Calculated properties

Compound, Space group, System, Method, Remark, Result
Hf3Zr4C2N5, I4mm, "O replacing N (O_{N}) (next to 1 Hf and 5 Zr), dopant: O, 20%", SCAN, -, DOS within ~0.4 eV of E_F 0.283 states/eV per atom
TiNb2CN2, I4mm, -, rev-vdW-DF2, -, DOS within ~0.2 eV of E_F 0.407 states/eV per atom
hcp Mg, P6_3/mmc, -, rSCAN, "doubtful: the k-mesh, or the interpolation on it, may be too coarse", DOS within ~0.2 eV of E_F 0.387 states/eV per atom
ordered Cd0.25Mg0.5Zn0.25S0.75Se0.25, Cm, -, r²SCAN+rVV10, -, hole conductivity effective mass (directional harmonic mean) 0.547 m0; alloy formation enthalpy from the R3m parent compounds CdZn3S3Se and CdMg3S3Se 6.293 meV/atom
AlSi2TaO8, I-4m2, "neutral interstitial O (O_{i}), 24 atoms/cell", HSE06@PBE, -, calculated maximum gap around the Fermi energy 5.346 eV; calculated electronic gap between occupied and empty levels 5.346 eV
rhombohedral Bi2Te3, R-3m, "sheet, 1 layer", r²SCAN+D3(BJ), -, electron effective mass m* 0.11 m0
Mg2ZnO3, P-3m1, "(11-20) slab, t_film = 4.5 Å", DFT-r2SCAN, -, calculated smallest direct gap 1.006 eV
MoB2, P63/mmc, "(10-10) surface, 10.1 Å film", DFT (LDA), -, DOS within ~0.2 eV of E_F 0.299 states/eV per atom